Calculated properties

Si2N2O, recoiling O atom, sinoite structure, axes c < b < a, bonded to 2 Si, 200-atom cell at 0 K, kicked along [-0.15 1 0.99], 64° from pointing at a bonded neighbour, on a line that passes 0.7 Å from the O atom 3.3 Å ahead; r2SCAN molecular dynamics (remark: not checked against measurements); excess energy of the relaxed damaged cell over the undamaged cell following a recoil of 15.7 eV 8.48 eV; excess energy of the relaxed damaged cell over the undamaged cell following a recoil of 17.2 eV 7.38 eV
fluorine incorporated in place of oxygen in an amorphous oxide of In, Ga and Zn in the atomic ratio 1:1:2, site-averaged; HSE06 (relaxed in HSE06) + transition-state theory with r2SCAN prefactors (remark: a learned potential made the glass; not checked against measurements; a lower hop is often missed; one hop doesn't show how mobile it is); log₁₀(k/s⁻¹) for the lowest-barrier F hop to another site, q = +1, 100 °C -9.0; log₁₀(k/s⁻¹) for the lowest-barrier F hop to another site, q = +1, 250 °C -2.7; log₁₀(k/s⁻¹) for the lowest-barrier F hop to another site, q = +1, 400 °C 0.9
(2×1)-reconstructed Ge(100) surface with each dimer atom capped by a single H, band of the C-H stretch of CH2 bonded to C and N (the higher in wavenumber of 2 such; one mode per cell) at the reacting site after the step Ge-H* + Hf(NEtMe)4 → Ge-Hf(NEtMe)3* + HNEtMe, simulation cell of 1.3 nm²; rev-vdW-DF2 (remark: not checked against measurements; the product may have lower forms); IR intensity per cell with the field normal to the surface 0.0 km/mol
single Re atom adsorbed on clean MgO(100); r2SCAN+rVV10; d_TS(ad–O), shortest, lowest-barrier hop 2.57 Å; Δz from the clean surface's topmost atom, at the saddle point of the hop with the lowest activation energy 2.20 Å; net atomic charge from Bader analysis at the saddle of the easiest hop -0.13 e; absolute Hirshfeld spin moment of the adatom at the saddle point of the easiest hop 4.64 Bohr magnetons
m-hafnium oxide, W atom occupying a Hf lattice site paired with an O vacancy, charge +1, spin 1/2, on the O site with 4 Hf at a mean 2.20 Å, about C1 symmetry, nucleus: Hf with 6 O at 2.03 to 2.25 Å, 3.38 Å from the atom with the most spin; PBEsol on HSE06 geometries (remark: hardly checked against measurements for such a metal; the isotropic part lacks core polarization); ¹⁷⁷Hf isotropic hyperfine parameter a_iso -5.73 MHz; ¹⁷⁷Hf anisotropic hyperfine parameter b (A∥ = a + 2b) -0.84 MHz
Zn2SiO4 (amorphous), reaction Zn-O + NH3 → Zn-NH2 + H-O of one molecule with one Zn-O bond, typical Zn–O bond of 2.07 Å, with 4 O around the attacked Zn and 1 Si plus 3 Zn on the leaving O, at angles of 98°, 113° and 121° to the bond, bare site; r2SCAN+rVV10 (remark: a learned potential made the glass); net Bader charge of the zinc atom under attack 1.30 e; net Bader charge on the departing O -1.48 e
a-Ga2O3, O atom (neighbours Ga at 1.82 Å (which has 5 O), Ga at 1.92 Å (5 O), Ga at 1.98 Å (5 O); 2.2 Å from the defect) at an O vacancy (charge 0; the missing O was bonded to 3 Ga; nearest metals Ga at 1.4 Å, Ga at 1.5 Å, Ga at 2.8 Å, Ga at 3.2 Å and Ga at 3.3 Å), 1 eV broadening, energies calibrated against the measured ZnO peak; r2SCAN with half a core hole (remark: such values missed their lab check; a learned potential made the glass); X-ray absorption onset E_onset at the O K edge (0.25 Mb criterion) 533.13 eV; intensity-weighted mean energy of the O K-edge absorption (528–548 eV) 539.42 eV; O K-edge XAS peak position (1st of 3 peaks) 535.7 eV; O K-edge XAS peak position (peak 2 of 3) 538.5 eV; E_peak (O K-edge absorption, peak 3 of 3) 540.8 eV
α-cristobalite SiO2(101) at a surface fluorine density of 4.9 nm⁻², ligand transfer F* + SiBr(CH3)3 → Br* + SiF(CH3)3, which hands Br to a top Si atom (originally bonded to 3 O and 1 F), cell area 1.63 nm²; RPBE//r2SCAN+rVV10 (remark: not checked against measurements); energy of adsorption before the reaction step (negative if bound) 0.26 eV; reaction energy from the separated reactants to the separated products 0.24 eV; energy of reaction from the isolated reactants to the adsorbed products, without desorption 0.44 eV; product desorption energy -0.20 eV
Nb migration along the hcp Ru (10-11)[1-210] symmetric tilt GB; RPBE (remark: the same calculation in r2SCAN missed its lab check); segregation energy relative to the most stable site in bulk Ru (negative = favourable) -0.37 eV
Si(111) with one H on each top Si atom, etch step (*Si)SiI3 + I(g) → *Si• + SiI4(g) (I• breaking the last Si-Si back bond; once the site has reacted with 2 HI), cell area 1.15 nm²; HSE06-D3(BJ)//r2SCAN+rVV10 (remark: this method missed its lab check on barriers; its electronic state is in doubt; other bonds change too; semilocal DFT tends to lower or remove radicals' barriers; the path was followed in a higher electronic state; without the halogen atom's spin-orbit coupling); E_TS − E_separated reactants 0.63 eV
layered hexagonal (held flat) AlN with Zn on 16.7% of the cation sites and Ti on 16.7% of the cation sites, clamped to the wurtzite phase's (0001) plane at -3% biaxial strain, one quasi-random Al32Zn8Ti8N48 cell; r2SCAN+rVV10 (remark: not checked against measurements); ΔE relative to the wurtzite film 564.9 meV per formula unit
silicon nitride wet-etch step in which aqueous H3O⁺ breaks the Si-N bond of the model cluster Si(NH2)2(OH)-NHSiH3 by acid hydrolysis, 6 additional explicit H₂O, etchant at 1 mol L⁻¹, associative reaction path; ωB97M-V/SMD//B3LYP-D4 (remark: this method missed its lab check; probably overstates the barrier, as another protonated group would leave first; ωB97M-V's Si-N barriers are far below those from measured etch rates); Δ‡G at 25 °C (greatest increase from the reactants or any preceding local minimum) 69.8 kJ/mol; log10 of the pseudo-first-order Eyring rate constant per bond in s⁻¹ at 25 °C and 1 mol/L etchant 0.6
Al3Ni2 in P-3m1, No. 164, In diffusion by exchange with a vacancy, In_Ni + V_Ni start, lowest-energy pair with In on the Al site, rich limits from the elemental phases or spontaneous vacancy formation, competing phases ignored; RPBE on r2SCAN geometries (remark: the same calculation in r2SCAN missed its lab check; an upper bound; diffusion in real samples may be far faster); activation energy for diffusion including vacancy formation in the nickel-rich limit 3.33 eV; activation energy for diffusion including vacancy formation in the aluminum-rich limit 1.85 eV
one Mn adatom on strained Cu(111) (ε_xx = ε_yy = +3%); RPBE (remark: the same calculation in r2SCAN+rVV10 missed its lab check on metal adatoms); E_ad, free-atom reference (negative for exothermic adsorption) -1.999 eV
CH2 adsorbed on F-precovered Rh(111) with 11.9 F atoms per nm², A = 1.01 nm²; rev-vdW-DF2; net atoms-in-molecules (AIM) charge of the adsorbate 0.07 e; change in surface work function after adsorption -0.20 eV; top harmonic vibrational frequency of the adsorbed species 2974 1/cm
three-pulse Pt(CH3)2(cod) then O2 then NH3 thermal ALD route to Pt on Pt(111), doses: 10 Pa for 2 s then 100 Pa for 10 s then 100 Pa for 10 s, with 5 s purges, cod: 1,5-cyclooctadiene; a mean-field microkinetic model on RPBE//rev-vdW-DF2 (worse than guessing on published processes) (remark: this model missed its lab check; the precursor already loosens a ligand as it lands; the model has no sink for the precursor's carbon, so any that stays limits growth; no growth of Pt; that may be false, as this functional puts deposition too far uphill); net Pt atom uptake per ALD cycle at 100 °C 0.00 atoms/nm²; net Pt atom uptake per ALD cycle at 200 °C 0.00 atoms/nm²
AlOs in Pm-3m, No. 221, self-supporting film (orientation (110), thickness 2.33 nm), number of atomic layers: 11, T: 300 K, transport axis: [1-10]; RPBE on rescaled r2SCAN geometries (remark: not checked against measurements); Sharvin conductance per unit width with E_F shifted by -0.2 eV 28.9 G₀/nm; Sharvin conductance per unit width with E_F shifted by -0.1 eV 28.4 G₀/nm; Sharvin conductance per unit width with E_F shifted by +0.1 eV 27.5 G₀/nm; Sharvin conductance per unit width with E_F shifted by +0.2 eV 25.4 G₀/nm
gaseous YMe2, name: dimethylyttrium; binary-encounter-Bethe (BEB) theory on G0W0 levels//ωB97X-D3(BJ) (remark: not checked against measurements); total electron ionization cross section at 8 eV 0.810 Å²; total electron ionization cross section at 10 eV 1.80 Å²; total electron ionization cross section at 12 eV 2.98 Å²; total electron ionization cross section at 15 eV 4.95 Å²; total electron ionization cross section at 20 eV 7.83 Å²; total electron ionization cross section at 30 eV 11.1 Å²
titanium carbide in Fm-3m, No. 225, Fe diffusion by exchange with a vacancy, C-site substitutional–vacancy pair, vacancy also on the C site; r²SCAN; Bader charge of Fe in the lowest-energy configuration -0.79 e; magnetic moment of Fe in the lowest-energy state 1.47 Bohr magnetons; relaxation volume in the lowest-energy state 11.3 Å³; d_min(Fe-Ti) in the lowest-energy configuration 2.09 Å; d_min(Fe-C) in the lowest-energy configuration 2.21 Å
the aqueous cleavage of the Si-O bond of Si(OH)3-OSiH3 (a cluster model of SiO2) by acid hydrolysis with H3O⁺, 4 further explicit waters, etchant at 1 mol/L, an alternative to the lowest path found, associative path; ωB97M-V/SMD//B3LYP-D4 (remark: this method missed its lab check; probably too high, as the hydronium must stay beside the bond); Δ‡G at 25 °C (greatest increase from the reactants or any preceding local minimum) 89.9 kJ/mol
strontium fluoride in Fm-3m, No. 225, cubic fluorite phase, [100] tensile loading, zero lateral and shear stresses; r²SCAN (remark: past the first instability in r2SCAN); ΔV/V_0 at 17.5% tensile strain 9.3 %; ΔV/V_0 at 20% tensile strain 11.1 %; ΔV/V_0 at 22.5% tensile strain 13.0 %; ΔV/V_0 at 25% tensile strain 15.1 %; ΔV/V_0 at 27.5% tensile strain 17.1 %; ΔV/V_0 at 30% tensile strain 19.5 %
zinc-blende SiGe in F-43m, B on Si's site next to a vacancy of Si, an ordered alloy, net spin 1 μB at charge -2 and 0 μB at charge -3; HSE06 (remark: the spin is unsure; the same atoms are lower as another defect; the pair isn't bound at some charges); triple acceptor level (-3/-2) above E_v 1.04 eV; triple acceptor level (-3/-2) below E_c 0.06 eV
R3m-structured InGaZnO4 with 7.7×10²⁰ Pb atoms per cubic centimeter in place of 6.25% of its Ga atoms, Ga and Zn ordered into separate layers, periodic impurities in the neutral charge state, lattice vectors from r2SCAN before doping, SOC off; LAK on r2SCAN geometries (remark: not checked against measurements; the conduction band edge is ill-defined); energy change from undoped to doped crystal for the lowest majority-spin sublevel of the conduction band minimum -0.841 eV; spectral weight of the lowest level arising from conduction-band-edge splitting in the majority-spin channel 47 %; 2nd-lowest majority-spin CBM sublevel shift (doped minus undoped) 0.519 eV; spectral weight of the second-lowest level into which the conduction band edge splits, majority spin 52 %
non-polar orthorhombic (Pbcn) Hf0.5Zr0.5O2 with Sn on 6.25% of the cation sites, clamped to the polar phase's (001) plane at -2% biaxial strain, in its own lowest orientation, one quasi-random Hf15Zr15Sn2O64 cell; r2SCAN+rVV10; CN_eff(O) 2.9; mean O bond length 2.081 Å